Crystal  Symmetry  Method  Result
Cs-Pb compound CsPb  I41/acd  HSE06  calculated Eg^dir 0.86 eV; calculated E_gap with SO coupling 0.79 eV; calculated SOC-corrected minimum direct gap 0.79 eV
Fe-Rh-Ir compound Fe6RhIr  P4/mmm  r2SCAN  ε″ (interband, 3 eV) 16; ε″ (interband, 5 eV) 6.9